Computed values

Task: estimate the PBEsol result for the band of the Hf-O stretch of OH bonded to Hf (mixed with the motion of the slab's own bonds; Hf-O stretch of O bonded to Hf and Si; 2 modes per cell) at the reacting site after the step O-Hf(C5H5)2Cl* + H2O → O-Hf(C5H5)2(OH)* + HCl (earlier: HfCp2Cl2 binds at O-H and loses Cl as HCl) on OH-terminated α-cristobalite SiO₂(101) with 4.9 single Si-OH groups per nm² (slab model with a cell area of 1.6 nm²) (remark: not checked against measurements; another conformer than in r2SCAN+rVV10; the product may have lower forms; less sure, as it couples to atoms that were held; rough, from few k-points).
Answer: IR intensity per cell summed over both in-plane directions 120 km/mol